According to BEEF-vdW, Ti2Se3 (space group R-3m, no. 166) (+2% [11-20] uniaxial strain, lateral dimensions fixed) has a calculated band-gap energy of 0.00 eV. According to hybrid DFT (HSE06), InGeP (space group P3m1, no. 156) has an a-axis length of 4.112 Å, a cell parameter along the c axis of 10.15 Å, a D_calc of 4.880 g/cc, a mean nearest-neighbor separation of 2.467 Å, a shortest In nearest-neighbour distance of 2.526 Å and a maximum first-shell bond length around indium of 2.657 Å.